[ωB97M-V/SMD//B3LYP-D4] Si-N hydrolysis in Si(OSiH3)(NH2)2-NHSiH3 (SiON cluster model, aqueous, H3PO4-assisted), plus 3 explicit H2O, etchant conc. 1 M, proceeding associatively (remark: this method missed its lab check): Gibbs energy of the seventh intermediate relative to the separated reactants (adduct, 25 °C) = -4.3 kJ/mol, Gibbs energy of the eighth transition state relative to the separated reactants (Si-N breaks, 25 °C) = 12.6 kJ/mol, Gibbs energy of the product complex relative to the separated reactants (25 °C) = -68.7 kJ/mol